Mg5SSe4 (I-4) | AK13 | calculated band gap Eg 5.40 eV
Cu2PdPt, (110)-cut slab, with a thickness of about 8 Å | HSE06 | calculated band gap Eg 0.00 eV